Simulation summary

Task: estimate the DFT (r2SCAN) result for Si–vacancy pair on the Ir sublattice in iridium monosilicide (No. 62) (remark: this method missed its lab check on diffusion in compounds; the perfect crystal would probably distort at 0 K; a lower path may exist; the crystal distorts easily, so it may depend on the cell; may not be converged with the cell's size).
Answer: sum of defect formation energy and migration barrier along a, stoichiometric crystal at 300 °C 8.44 eV, E_f + E_m for diffusion along [010], stoichiometric crystal at 300 °C 7.49 eV and E_a of diffusion along [001], formation energy included, stoichiometric material at 300 °C 8.24 eV